DFT results

According to PBEsol, CoAgSi2 (space group Pmn21) (remark: doubtful: it includes the strain energy of another functional's geometry) has a formation energy of -0.1 eV per atom. According to LDA, Pb2InSbO6 (space group P4/mmm) has a formation energy of -1.5 eV per atom. According to PET-OMAD-S+D3(BJ) (machine-learned potential), AlB5N6 (space group P-6m2) has a formation energy of -0.8 eV per atom. At the LDA level, SbNbH8 (space group C2/m) (remark: doubtful: it includes the strain energy of another functional's geometry) shows a formation energy of 0.4 eV per atom. According to r2SCAN+rVV10, Ga6Se2Te7 (space group C2/m) (remark: doubtful: it includes the strain energy of another functional's geometry) has a formation energy of -0.3 eV per atom. At the vdW-DF-cx level, CuMg4As3 (space group P-6m2) (remark: doubtful: it includes the strain energy of another functional's geometry) shows a formation energy of -0.2 eV per atom. According to r2SCAN, HfZrSi2O8 (space group C222) has a formation energy of -3.1 eV per atom. According to r2SCAN+D3(BJ)-ATM, ThSn (space group Pm-3m) has a formation energy of -0.4 eV per atom. As measured, ZrCl4 (P2/c) has a formation enthalpy of -234.17 kcal/mol (298 K, chlorination calorimetry). At the PBE+D3(BJ) level, ZrCl4 (space group P2/c) shows a formation energy of -1.9 eV per atom. At the r2SCAN level, FeInO3 (space group R32) (remark: not the ground state; doubtful: it includes the strain energy of another functional's geometry) shows a formation energy of -1.7 eV per atom. At the LDA level, ZrWO5 (space group Pmn21) shows a formation energy of -2.9 eV per atom. At the PBEsol level, HfRuN2 (space group P3m1) (remark: doubtful: the cells may differ in a second way, such as a distortion that only some of them made, so their differences needn't come from the stated change) shows a formation energy of -0.4 eV per atom. At the r2SCAN level, Pb2AlNbO6 (space group Pmm2) shows a formation energy of -2.4 eV per atom. According to LAK, NbZrP (space group Pnma) (remark: doubtful: it includes the strain energy of another functional's geometry) has a formation energy of -0.9 eV per atom. According to PBE, Ta4Cr3Mn5 (space group P-6m2) has a formation energy of -0.2 eV per atom. According to PET-OMat-S (machine-learned potential), NbTiSe2Te2 (space group P3m1) (remark: doubtful: it includes the strain energy of another functional's geometry) has a formation energy of -0.7 eV per atom.